Task: estimate the r2SCAN+rVV10 result for C₄H₁₀CaN₈O₆ (P1̄, No. 2).
Answer: shortest O–H bond length 0.97 angstrom, shortest C–H bond length 1.08 angstrom, shortest C–O bond length 1.25 angstrom, NN N–N separation 1.25 angstrom, shortest C–N bond length 1.30 angstrom and shortest Ca–O bond length 2.39 angstrom

Task: estimate the DFT (r2SCAN) result for La₆Cu₈P₈O₃ (C222, No. 21).
Answer: NN P–P separation 2.29 angstrom, shortest La–O bond length 2.32 angstrom, shortest Cu–P bond length 2.35 angstrom and shortest La–P bond length 3.06 angstrom

Task: estimate the DFT (r2SCAN) result for RbCa(CO₃)₂ (C2/c, No. 15).
Answer: shortest C–O bond length 1.27 angstrom, shortest Ca–O bond length 2.34 angstrom and shortest Rb–O bond length 2.86 angstrom

Q: What does DFT (r2SCAN) give for Ca3W3N5 (P-1)?
A: The shortest W–N bond length is 1.84 angstrom and the shortest Ca–N bond length is 2.25 angstrom.

Task: estimate the DFT (r2SCAN) result for CaCoIrB₂ (I4̄m2, No. 119).
Answer: shortest Co–B bond length 2.04 angstrom, shortest Ir–B bond length 2.04 angstrom and shortest Ca–Co bond length 3.09 angstrom

Q: What does DFT (r2SCAN) give for BaZnMo₂O₈ (P3̄m1, No. 164)?
A: The shortest Mo–O bond length is 1.75 angstrom, the shortest Zn–O bond length is 2.06 angstrom and the shortest Ba–O bond length is 2.79 angstrom.

Q: What does DFT (r2SCAN) give for Mo2Mn3Si (P63/mmc)?
A: The NN Mn–Mn separation is 2.32 angstrom, the shortest Mn–Si bond length is 2.42 angstrom and the shortest Mo–Mn bond length is 2.79 angstrom.

Task: estimate the r2SCAN+U result for Sr₂Fe₂F₁₀·H₂O (Cmce, No. 64).
Answer: shortest O–H bond length 0.98 angstrom, shortest H–F bond length 1.63 angstrom, shortest Fe–F bond length 1.91 angstrom and shortest Sr–F bond length 2.47 angstrom

Task: estimate the r2SCAN+rVV10 result for AgSnAsSe₃ (P2₁/m, No. 11).
Answer: shortest As–Se bond length 2.43 angstrom, shortest Ag–Se bond length 2.62 angstrom and shortest Sn–Se bond length 2.84 angstrom

Task: estimate the r2SCAN+U result for KPbNpCl₆ (P3̄1c, No. 163).
Answer: shortest Np–Cl bond length 2.76 angstrom, shortest Pb–Cl bond length 2.90 angstrom and shortest K–Cl bond length 3.18 angstrom

Q: What does DFT (r2SCAN) give for EuNb₈O₁₄ (Pbam, No. 55)?
A: The shortest Nb–O bond length is 1.94 angstrom and the shortest Eu–O bond length is 2.66 angstrom.

Task: estimate the DFT (r2SCAN) result for Ba3Pt4Ga2 (C2/m).
Answer: shortest Pt–Ga bond length 2.47 angstrom and shortest Ba–Pt bond length 3.15 angstrom

Q: What does r2SCAN+rVV10 give for C10H12N2O4S (P-1)?
A: The shortest H–N bond length is 1.01 angstrom, the shortest C–H bond length is 1.08 angstrom, the shortest C–O bond length is 1.22 angstrom, the shortest C–N bond length is 1.33 angstrom, the NN C–C separation is 1.37 angstrom and the shortest C–S bond length is 1.76 angstrom.

Task: estimate the DFT (r2SCAN) result for AcZnAsO (P4/nmm).
Answer: shortest Ac–O bond length 2.46 angstrom and shortest Zn–As bond length 2.57 angstrom

Q: What does DFT (r2SCAN) give for Ac₂GeF₈ (C2, No. 5)?
A: The shortest Ge–F bond length is 1.93 angstrom and the shortest Ac–F bond length is 2.45 angstrom.

Task: estimate the r2SCAN+rVV10 result for K₂MnZr₃S₈ (R3m, No. 160).
Answer: shortest Mn–S bond length 2.55 angstrom, shortest Zr–S bond length 2.56 angstrom and shortest K–S bond length 2.92 angstrom

Q: What does DFT (r2SCAN) give for MoBe₂₂ (Fd3̄m, No. 227)?
A: The NN Be–Be separation is 2.05 angstrom and the shortest Mo–Be bond length is 2.50 angstrom.

Task: estimate the DFT (r2SCAN) result for Cs₂Al₂O₃F₂ (C2/m, No. 12).
Answer: shortest Al–O bond length 1.73 angstrom, shortest Al–F bond length 1.75 angstrom and shortest Cs–O bond length 3.07 angstrom

Q: What does r2SCAN+rVV10 give for CaCl₂·H₂O (Pnma, No. 62)?
A: The shortest O–H bond length is 0.97 angstrom, the shortest H–Cl bond length is 2.41 angstrom and the shortest Ca–O bond length is 2.48 angstrom.

Q: What does r2SCAN+U give for Ca₂CrTaO₆ (I4/m, No. 87)?
A: The shortest Cr–O bond length is 1.96 angstrom, the shortest Ta–O bond length is 1.97 angstrom and the shortest Ca–O bond length is 2.44 angstrom.

Q: What does DFT (r2SCAN) give for Y₂NiRhGa₄ (Amm2, No. 38)?
A: The shortest Ni–Ga bond length is 2.48 angstrom, the shortest Rh–Ga bond length is 2.57 angstrom, the shortest Y–Ni bond length is 2.86 angstrom and the shortest Y–Rh bond length is 2.87 angstrom.

Task: estimate the DFT (r2SCAN) result for NaCl-type AmS.
Answer: shortest Am–S bond length 2.89 angstrom

Q: What does r2SCAN+rVV10 give for Cs2CdTiS4 (Fddd)?
A: The shortest Ti–S bond length is 2.28 angstrom, the shortest Cd–S bond length is 2.51 angstrom and the shortest Cs–S bond length is 3.56 angstrom.

Task: estimate the DFT (r2SCAN) result for Ti₄Nb₂Ge₃N₃ (C2/c, No. 15).
Answer: shortest Ti–N bond length 2.06 angstrom, shortest Nb–N bond length 2.16 angstrom and shortest Ti–Ge bond length 2.70 angstrom

Q: What does r2SCAN+rVV10 give for C₇H₁₀O₅ (P1, No. 1)?
A: The shortest H–O bond length is 0.99 angstrom, the shortest C–H bond length is 1.09 angstrom and the shortest C–O bond length is 1.22 angstrom.

Task: estimate the r2SCAN+rVV10 result for Cs₃Nd₂ErS₆ (C2/m, No. 12).
Answer: shortest Er–S bond length 2.75 angstrom, shortest Nd–S bond length 2.86 angstrom and shortest Cs–S bond length 3.45 angstrom

Q: What does DFT (r2SCAN) give for marcasite-type CrSb₂?
A: The shortest Cr–Sb bond length is 2.74 angstrom.

Q: What does DFT (r2SCAN) give for Nb₂MnNi₉ (P4/mmm, No. 123)?
A: The shortest Nb–Ni bond length is 2.50 angstrom, the shortest Mn–Ni bond length is 2.54 angstrom and the NN Ni–Ni separation is 2.54 angstrom.

Q: What does DFT (r2SCAN) give for Ba₂Pd₃Ga (Cmcm, No. 63)?
A: The shortest Pd–Ga bond length is 2.48 angstrom and the shortest Ba–Pd bond length is 3.11 angstrom.

Task: estimate the DFT (r2SCAN) result for Eu₂ZnCoO₂S₂ (P3m1, No. 156).
Answer: shortest Co–O bond length 1.90 angstrom, shortest Zn–O bond length 1.90 angstrom, shortest Eu–O bond length 2.30 angstrom, shortest Co–S bond length 2.34 angstrom and shortest Zn–S bond length 2.38 angstrom

Task: estimate the r2SCAN+rVV10 result for Tl₂HgSnCl₄ (C2/m, No. 12).
Answer: shortest Sn–Cl bond length 2.81 angstrom, shortest Tl–Cl bond length 3.06 angstrom and shortest Tl–Hg bond length 3.31 angstrom

Task: estimate the DFT (r2SCAN) result for Au₂SiBi (R3̄m, No. 166).
Answer: shortest Au–Si bond length 2.57 angstrom and shortest Au–Bi bond length 3.00 angstrom